DFT results

- PdNiZnO4 (#74): r2SCAN+U volume per atom 11 Å³/atom
- Ba3Ru2OsO9 (R-3m): r2SCAN meta-GGA electronic density of states N(EF) with SO coupling 0.36 per eV per atom
- Al4GaNi (#141): r2SCAN meta-GGA plasma frequency ωp 5.68 eV, root-mean-square Fermi velocity 9.33 ×10⁵ m/s, ρ0 × λ 15.8 ×10⁻¹⁶ Ω m², minimum plasma energy ħω_p 5.64 eV, maximum plasma frequency 5.75 eV, ρλ along the most favorable axis 15.6 ×10⁻¹⁶ Ω m²
- RbHgF5 (C2/m): HSE06 hybrid DFT calculated band-gap energy 1.3 eV
- CoV2Ti8 (#12): r2SCAN meta-GGA EFG tensor eigenvalue Vzz for V 1.39 ×10²¹ V/m², ηQ(V) 0.27, V quadrupolar coupling magnitude 1.74 MHz, highest pure quadrupole resonance frequency of vanadium 0.370 MHz, EFG tensor eigenvalue Vzz for Co -1.33 ×10²¹ V/m², ηQ(Co) 0.52
- PdCa2 (#62): r2SCAN meta-GGA σ_abs/V for a small spherical nanoparticle in water at λ = 400–700 nm 38 μm²/μm³, σ_abs/V for a small spherical nanoparticle in water at λ = 700–1350 nm 5.2 μm²/μm³
- C14 Be2V: r2SCAN meta-GGA normalized volume derivative of the magnetic moment, (V/M)(dM/dV) 3.97, K 155 GPa
- Al5ZnY6 (#65): r2SCAN meta-GGA plasma frequency ωp 3.32 eV, root-mean-square Fermi velocity 5.26 ×10⁵ m/s, ρ0 × λ 25.0 ×10⁻¹⁶ Ω m², minimum plasma energy ħω_p 3.08 eV, maximum plasma frequency 3.48 eV, ρλ along the most favorable axis 23.6 ×10⁻¹⁶ Ω m²
- Cs5P2I (#140): r2SCAN+rVV10 ab-plane effective electron mass 2.0 m₀, electron mass parallel to the c-axis 0.56 m₀
- AuPt3Th4 (#44): r2SCAN meta-GGA imaginary part of the dielectric constant due to interband transitions at 3 eV 8.3, imaginary part of the dielectric constant due to interband transitions at 5 eV 9.9
- C9H15F3O3 (#173): r2SCAN with spin–orbit coupling r2SCAN band gap with spin-orbit coupling 5.38 eV
- Lu4Sr3O9 (#146): r2SCAN meta-GGA energy offset between the first and second valence bands 0.01 eV
- Mg3K4Cl10 (#139): r2SCAN+rVV10 shifted to the HSE06 gap direct absorption onset at α = 1 μm⁻¹ 6.55 eV, calculated absorption onset relative to the band gap 0.43 eV, direct absorption onset at α = 10 μm⁻¹ 7.47 eV, direct contribution to the absorption coefficient at 589 nm 0.00 per μm, ideal solar cell efficiency for a 0.5 μm thick absorber with direct absorption only 0.0 %
- Au6Cs4S5 (#157): r2SCAN meta-GGA r2SCAN band gap before spin-orbit correction 2.54 eV
- In3TlBr4 (#65): r2SCAN+rVV10 calculated direct band gap 1.24 eV, calculated energy gap including spin-orbit interaction 1.12 eV
- Y3CS2 (#71): r2SCAN meta-GGA optical reflectivity R at 450 nm 25 %, optical reflectivity R at 550 nm 25 %, optical reflectivity R at 633 nm 21 %, optical reflectivity R at 650 nm 20 %
- Sn3PdY3 (#12): r2SCAN meta-GGA calculated band-gap energy 0.0 eV
- Ti5Si2Bi (#140): r2SCAN meta-GGA real part of the dielectric constant at a wavelength of 633 nm 4.8, imaginary part of the relative permittivity at 633 nm 18
- TiMn5O12 (#12): HSE06 hybrid DFT max. abs. magnetic moment per Mn atom (within atomic spheres) 2.72 μ_B
- PtZrY (#62): r2SCAN meta-GGA bulk resistivity times mean free path along the axis where the product is largest 32.3 ×10⁻¹⁶ Ω m²
- Sn2PtY (#129): r2SCAN meta-GGA electronic density of states N(EF) with SO coupling 0.28 per eV per atom
- AgSn2 (I4/mcm): r2SCAN meta-GGA L* 90, a* 0.00, yellowness (b*) 1, CIELAB chroma C* 1
- HgTeO3 (#2): HSE06 hybrid DFT calculated direct band gap 3.81 eV, calculated energy gap including spin-orbit interaction 3.53 eV, calculated lowest direct bandgap including spin-orbit interaction 3.80 eV
- RhSrBaGe (#160): r2SCAN+rVV10 closest Rh–Ge contact distance 2.50 Å, closest Sr–Ge contact distance 3.21 Å, closest Ba–Rh contact distance 3.30 Å
- C3H10CdNO7P (Cc): r2SCAN+rVV10 bulk-to-shear modulus ratio 2.40, longitudinal sound velocity vL 4.66 km/s, transverse speed of sound 2.41 km/s, mean sound velocity vm 2.70 km/s, θD 392 K, minimum lattice thermal conductivity 1.3 W/(m·K)
- Au3Mg6Sr2 (#189): r2SCAN meta-GGA free-carrier plasma energy without interband screening 4.62 eV, lowest principal unscreened plasma frequency 4.15 eV, lowest plasmon energy 9.68 eV, localized surface plasmon resonance quality factor −ε1/ε2 at 633 nm 2.0, opaque-surface solar absorptance α_sol 20 %, visible light transmission (VLT) through a 10 nm film 41 %
- MnCu2TlCl8 (#2): r2SCAN+U+rVV10 shifted to the HSE06 gap calculated absorption onset relative to the band gap 0.15 eV, direct absorption onset at α = 10 μm⁻¹ 2.43 eV, direct contribution to the absorption coefficient at 589 nm 3.1 per μm, ideal solar cell efficiency for a 0.5 μm thick absorber with direct absorption only 24.8 %
- BaCsB3O6 (#150): r2SCAN meta-GGA ab-plane effective electron mass 0.63 m₀, electron mass parallel to the c-axis 0.49 m₀
- Y4CuGe8 (Pmm2): r2SCAN meta-GGA volume per atom 20 Å³/atom
- BaSrAgSb (F-43m): r2SCAN+rVV10 formation energy per atom -0.8 eV per atom
- NpBa2S6 (#137): r2SCAN+rVV10 total magnetic moment per atom 0.3 μB/atom
- NbYCa2O6 (#7): r2SCAN meta-GGA EFG tensor eigenvalue Vzz for Y 9.98 ×10²¹ V/m², ηQ(Y) 0.63, EFG tensor eigenvalue Vzz for Nb -3.86 ×10²¹ V/m², ηQ(Nb) 0.68, Nb quadrupolar coupling magnitude 29.9 MHz, highest pure quadrupole resonance frequency of niobium 4.79 MHz